At the r²SCAN+rVV10 level, P21/m TiS3(001) on P-3m1 AgScSe2(10-10) shows a work of separation of 0.27 J/m², a shortest distance across of 3.47 Å and an interface dipole of -0.09 eV.